Simulation summary

formula, space group, case, theory, remark, result
rock-salt ClRb, -, -, DFT (PBE), doubtful, direction-averaged hole mass m_h (harmonic mean) 1.696 mₑ
KRbInAgCl6, F-43m, -, PBEsol+D3, doubtful, direction-averaged hole mass m_h (harmonic mean) 0.626 mₑ
AuO₄Re, "I4₁/a, tetragonal", -, RPBE, -, direction-averaged hole mass m_h (harmonic mean) 2.191 mₑ
Hg₂MgS₂Se, "I-4m2, tetragonal", -, DFT (PBEsol), doubtful: the gap is so narrow that the bands may be inverted, direction-averaged hole mass m_h (harmonic mean) 0.101 mₑ
CaBrCl, P2/m, +2.4% biaxial strain in the (001) plane, rSCAN, -, direction-averaged hole mass m_h (harmonic mean) 1.408 mₑ
BaHf₂O₆Pb, "P4/mmm, tetragonal", +2.25% biaxial strain parallel to (110), DFT (PBEsol), doubtful, direction-averaged hole mass m_h (harmonic mean) 1.520 mₑ; energy difference ΔE with respect to the unstrained lattice 13.69 meV atom⁻¹
AlGaInN₃, "P3m1, trigonal", -, DFT-LDA, -, direction-averaged hole mass m_h (harmonic mean) 0.587 mₑ
ClLi₄N, "R-3m, rhombohedral", -1% biaxial strain parallel to (0001), GLLB-SC, doubtful, direction-averaged hole mass m_h (harmonic mean) 1.387 mₑ
S₃SnSr, "Pnma, orthorhombic", "ε_[100] = +4.5%, uniaxial", DFT (PBE), -, direction-averaged hole mass m_h (harmonic mean) 0.853 mₑ
Se₃W, "P4/ncc, tetragonal", -, DFT (r2SCAN), -, direction-averaged hole mass m_h (harmonic mean) 0.904 mₑ
HfZrSnGeO8, Pm, -, DFT (PBE), -, direction-averaged hole mass m_h (harmonic mean) 1.788 mₑ
O₆V₂Zn, "C2, monoclinic", -, DFT-LDA, doubtful: this method may have relaxed the cell to another structure than the given one, direction-averaged hole mass m_h (harmonic mean) 2.224 mₑ